DFT-r2SCAN gives Ti8Al4C3O in P6_3/mmc, No. 194 a shear elastic modulus of 122 GPa and a modulus of elasticity of 289 GPa. r2SCAN+rVV10 predicts that Dy2GeO5 in C2/c has a shear elastic modulus of 57 GPa and a modulus of elasticity of 141 GPa. r2SCAN+U predicts that Ti3O3N2 in Cmcm, No. 63 has a shear elastic modulus of 92 GPa and a modulus of elasticity of 239 GPa. DFT-r2SCAN gives ScPdSi in Pnma a shear elastic modulus of 52 GPa and a modulus of elasticity of 137 GPa. DFT-r2SCAN predicts that Bi2Mg4O9 in P-3c1 has a shear elastic modulus of 77 GPa and a modulus of elasticity of 195 GPa. DFT-r2SCAN gives NiSi3P4 in I-42m, No. 121 a shear elastic modulus of 70 GPa and a modulus of elasticity of 176 GPa. DFT-r2SCAN gives orthorhombic perovskite TbGaO3 a shear elastic modulus of 94 GPa and a modulus of elasticity of 245 GPa. r2SCAN+rVV10 predicts that ZnSnBi2 in I-42d has a shear elastic modulus of 19 GPa and a modulus of elasticity of 49 GPa. DFT-r2SCAN gives Ti4CN2 in Cmcm, No. 63 a shear elastic modulus of 155 GPa and a modulus of elasticity of 384 GPa. r2SCAN+rVV10 predicts that Sn4SbSe7 in Cm, No. 8 has a shear elastic modulus of 17 GPa and a modulus of elasticity of 44 GPa. DFT-r2SCAN gives TbMn6Ge6 in P6/mmm, No. 191 a shear elastic modulus of 96 GPa and a modulus of elasticity of 233 GPa. r2SCAN+rVV10 gives Sc5SbTe4 in I4/m, No. 87 a shear elastic modulus of 35 GPa and a modulus of elasticity of 90 GPa. r2SCAN+D4 predicts that SiSeS in P2_1/c, No. 14 has a shear elastic modulus of 11 GPa and a modulus of elasticity of 27 GPa. DFT-r2SCAN predicts that Nb2Ru3Zn in Cmmm, No. 65 has a shear elastic modulus of 101 GPa and a modulus of elasticity of 266 GPa. DFT-r2SCAN gives InSn2Te3 in P-3m1, No. 164 a shear elastic modulus of 20 GPa and a modulus of elasticity of 52 GPa. DFT-r2SCAN gives Sc3SbS2 in C2/c, No. 15 a shear elastic modulus of 51 GPa and a modulus of elasticity of 129 GPa.